compound  symmetry  functional  remark  mixing energy relative to Cu2InGaS4 and Cu2InGaSe4 in the I-42m structure [meV/atom]
orthorhombic ordered CuIn0.5Ga0.5SeS  Fmm2  PBEsol+D3(BJ)  doubtful: it includes the strain energy of another functional's geometry  5.839